First-principles data

According to HSE, a tungsten-on-zirconium substitution in monoclinic O₂Zr (charge 0, spin 1, about C1 symmetry, nucleus: W with 7 O at 2.02 to 2.20 Å, part of the defect and with the most spin) (remark: transition-metal guests' couplings missed their lab check; much of the isotropic part may be the PAW potential's error; the PAW potential made test molecules' isotropic parts too large; the orbital term is left out, and may be large; the isotropic part lacks core polarization; in a test radical the isotropic part was over 25% off the all-electron value) has an isotropic component of the ¹⁸³W hyperfine interaction of -177 MHz. At the DD-PBE0 on HSE06 geometries level, a tungsten–sulfur defect pair (W_Hf–S_O) in baddeleyite-type HfO₂ (charge -1, spin 3/2, on the O site with 3 Hf at a mean 2.08 Å, about C1 symmetry, nucleus: W with 5 O at 2.02 to 2.20 Å and 1 S at 2.29 Å, part of the defect and with the most spin) (remark: transition-metal guests' couplings missed their lab check; much of the isotropic part may be the PAW potential's error; the PAW potential made test molecules' isotropic parts too large; the orbital term is left out, and may be large; the isotropic part lacks core polarization) shows an isotropic component of the ¹⁸³W hyperfine interaction of -152 MHz. At the PBEsol on HSE06 geometries level, a tungsten–aluminum defect pair (W_Hf–Al_Zr) in ordered Hf₀.₅Zr₀.₅O₂ (Pc) (polar orthorhombic phase, Hf and Zr in alternate (001) planes, charge 0, spin 1/2, about C1 symmetry, nucleus: W with 7 O at 1.91 to 2.25 Å, part of the defect and with the most spin) (remark: transition-metal guests' couplings missed their lab check; much of the isotropic part may be the PAW potential's error; the PAW potential made test molecules' isotropic parts too large; the orbital term is left out, and may be large; the isotropic part lacks core polarization) shows an isotropic component of the ¹⁸³W hyperfine interaction of -115 MHz.